Formula; Symmetry; Theory; Remark; Result
MgB2C2; I4/mcm; PBEsol; doubtful: the cell is unstable against strain in DFT; "single-crystal elastic constant C11 258.3 GPa; single-crystal elastic constant C12 542.9 GPa; single-crystal elastic constant C13 -3.15 GPa; single-crystal elastic constant C33 157.7 GPa; single-crystal elastic constant C44 25.07 GPa"
BaNa2La; P4/mmm; PET-OMAD-S (machine-learned potential); -; "single-crystal elastic constant C11 25.22 GPa; single-crystal elastic constant C12 2.44 GPa; single-crystal elastic constant C13 9.20 GPa; single-crystal elastic constant C33 20.67 GPa; single-crystal elastic constant C44 7.89 GPa"
CdTl2Cl2; I4/mmm; PBEsol; doubtful: the cell is unstable against strain in DFT; "single-crystal elastic constant C11 9.39 GPa; single-crystal elastic constant C12 15.91 GPa; single-crystal elastic constant C13 9.97 GPa; single-crystal elastic constant C33 20.03 GPa; single-crystal elastic constant C44 -3.57 GPa"
trigonal Pt₃AuInSn; P3m1; SevenNet-l3i5 (machine-learned potential); -; "single-crystal elastic constant C11 165.0 GPa; single-crystal elastic constant C12 161.3 GPa; single-crystal elastic constant C13 133.4 GPa; single-crystal elastic constant C33 207.3 GPa; single-crystal elastic constant C44 3.88 GPa"
cubic AgRhCuSi; F-43m; PET-MAD-S 1.6 (machine-learned potential); -; "single-crystal elastic constant C11 167.3 GPa; single-crystal elastic constant C12 167.7 GPa; single-crystal elastic constant C44 45.85 GPa"
tetragonal NaLi₂BN₂; I4/mmm; PBEsol; doubtful: the cell is unstable against strain in DFT; "single-crystal elastic constant C11 118.1 GPa; single-crystal elastic constant C12 27.41 GPa; single-crystal elastic constant C13 40.35 GPa; single-crystal elastic constant C33 146.6 GPa; single-crystal elastic constant C44 -27.55 GPa"
tetragonal AuSn₂In; I4/mmm; PET-OMAD-S (machine-learned potential); doubtful: it relaxed to a cell whose proportions differ from the given one's by over 8%; "single-crystal elastic constant C11 15.20 GPa; single-crystal elastic constant C12 105.3 GPa; single-crystal elastic constant C13 54.85 GPa; single-crystal elastic constant C33 66.33 GPa; single-crystal elastic constant C44 -0.75 GPa"
tetragonal Au₃ZnGa₂; P4/mmm; MACE-MPA-0 (machine-learned potential); -; "single-crystal elastic constant C11 91.08 GPa; single-crystal elastic constant C12 71.20 GPa; single-crystal elastic constant C13 79.06 GPa; single-crystal elastic constant C33 138.7 GPa; single-crystal elastic constant C44 4.11 GPa"